Computed values

CoRh2Al3 (P-3m1) / DFT-PBEsol / ΔH_mix relative to CoAl (Pm-3m) and RhAl (Pm-3m) 22.25 meV/atom / isotropic shear modulus μ (Hill approximation) 109.5 GPa / modulus of elasticity (Hill average) 278.9 GPa / maximum zone-centre vibrational frequency of the computational cell 351.3 cm-1 / Voigt-Reuss-Hill Poisson ratio ν_VRH 0.274 / polycrystalline P-wave velocity 6.798 km s⁻¹